Within r²SCAN+rVV10, the reaction C6H6N* + H2 → aniline + H* at a full inhibitor layer of aniline (bound by aniline → C6H6N* + H*; 1.4 per nm²) on dried a-SiO2 with strained, exposed Si sites and 1.4 free OH/nm² (1.45 nm² periodic slab model) (remark: one patch of a glass that a learned potential made; the slab has a lower form) is found to have a net Bader charge of the reacting Si atom at the TS of 3.28 e and a net Bader charge of the reacting N atom at the TS of -1.44 e.
HfCl4 adsorbed on a full inhibitor layer of 1-hexene (bound by BuCHCH2 → C6H11* + ½ H2; 4.4 per nm²) on clean Ru(0001) surface (1.57 nm² periodic slab model) was studied in transition-state theory on rev-vdW-DF2//r²SCAN+rVV10 (remark: not checked against measurements; with estimated vibrations), where its log10 of the first-order rate constant for molecular desorption in s⁻¹ at 150 °C equals 12.8.
Tetrakis(dimethylamido)hafnium adsorbed on a full inhibitor layer of 1-hexene (bound by BuCHCH2 → C6H11* + ½ H2; 3.4 per nm²) on clean W(110) surface (1.48 nm² periodic slab, gas held at 10 Pa) was studied in transition-state theory on r²SCAN+rVV10 (remark: not checked against measurements; with estimated vibrations), where its log₁₀ of the equilibrium fractional surface coverage of the undissociated molecule at 250 °C, reactions excluded equals -7.6.
Within rev-vdW-DF2//r²SCAN+rVV10, the reaction SiMe2Cl2 → SiMe2Cl* + Cl* (SiMe2Cl2 = dichlorodimethylsilane) on clean Cu(111) surface (0.88 nm² periodic slab model) (remark: r2SCAN+rVV10 missed its lab check on barriers) is found to have an E_a from the adsorbed state of 0.90 eV and a ΔE‡ relative to the separated reactants of 0.51 eV.